Q: What does r²SCAN give for SrTlSn (P63mc)?
A: The formation energy is -0.50 eV/atom.

Task: estimate the PET-OMAD, Reuss's bound at 300 K (on a structure that the potential relaxed and DFT didn't) result for L21 Ru2NbAl.
Answer: Reuss bulk modulus at 300 K by a learned potential 224 GPa

Q: What does r²SCAN+rVV10 give for La7Lu (Fm-3m)?
A: The density is 6.81 g/cm³, the cohesive energy is 4.26 eV/atom and the states at Fermi level is 1.40 per eV per atom.

Q: What does GGA-PBEsol give for A15 Nb3Bi?
A: The phonon-limited resistivity at 300 K along the best direction is 82.06 μΩ cm, the ratio of the highest to the lowest resistivity by direction is 1.00 and the resistivity at 300 K of a square wire 8 nm wide is 109.2 μΩ cm.

Q: What does r²SCAN give for LiAuGa (P63/mmc)?
A: The shear modulus is 28 GPa and the Young's modulus is 75 GPa.

Q: What does r²SCAN+rVV10 give for CsSn2Cl5 (Ima2)?
A: The density is 3.77 g/cm³, the energy above competing phases is -13 meV/atom and the cohesive energy is 3.33 eV/atom.

Task: estimate the r²SCAN result for KTa(PO4)2 (R-3).
Answer: volume 14.8 Å³/atom

Q: What does HSE give for Pb2YTaO6 (Fm-3m)?
A: The calculated least direct gap is 3.39 eV.

Task: estimate the r²SCAN+rVV10, for the best-conducting or the mean polarisation result for orthorhombic CuS.
Answer: energy of the lowest plasmon for the best-conducting or the mean polarisation 1.82 eV

Q: What does r²SCAN+rVV10 give for V2Mo2O11 (C2)?
A: The lowest optical vibration is 66 cm⁻¹ and the highest vibration at Γ, with the longitudinal shift is 1069 cm⁻¹.

Q: What does r²SCAN+rVV10 give for Sn2(BO3)Cl (P321)?
A: The binding energy of the lowest exciton with the ions' screening is 0.1706 eV, the radius of the lowest exciton with the ions' screening is 4.6 Å, the share by which the ions weaken the lowest exciton's binding is 55 % and the phonon energy under which nine tenths of the ions' screening lies is 89 meV.

Q: What does r²SCAN give for ZnAl2P4 (Pna21)?
A: The volume is 20.3 Å³/atom.